B2 WMo (space group Pm$\bar{3}$m) / r2SCAN / λ 0.341 / electron mean free path (EMFP) at 300 K 14.08 nm
NbRuMo$_{4}$ (space group Cmmm) / r2SCAN / λ 0.791 / electron mean free path (EMFP) at 300 K 3.926 nm